When substitutional Mn on the Co site at a prismatic ⟨a⟩ edge dislocation in hexagonal Co (cobalt metal) [P63/mmc] (Burgers vector b = 1/3⟨11-20⟩, dislocation line ∥ [0001], glide plane (1-100), defect spacing along the line 8.2 Å) is calculated with RPBE (remark: the guest's moment changes sign between sites or methods), the local magnetic moment of Mn in the bulk host (Hirshfeld partitioning) is 2.98 Bohr magnetons. We ran r2SCAN+rVV10 on Mn adatom on free-standing N-doped monovacancy graphene, with the 3 atoms around the C vacancy replaced by N (transition state for permeation through the layer) (remark: the spin state depends on the k-mesh) and found that its Mn magnetic moment (Hirshfeld) is 2.83 Bohr magnetons and its total spin moment M_tot is 2 Bohr magnetons.